Calculated properties

HSE06 ΔSCF on r2SCAN+rVV10 geometries gives a surface Cu atom (bonded to O; 1.2 Å below the adsorbate-free surface's top heavy atom) beside reacted AlMe2(OiPr) (split into C4H10AlO (on Cu and O) and CH3 (on O)) on bare, unpassivated (111) Cu2O (coverage 0.81 per nm²) (remark: its lab check passed, but had no case like this; another termination may be more stable; the surface is metastable, as it has a lower form; includes a rearrangement of the slab; other products may be lower; less sure for a transition metal in a compound) a Cu 2p3/2 binding energy shift relative to the substrate peak of 0.14 eV.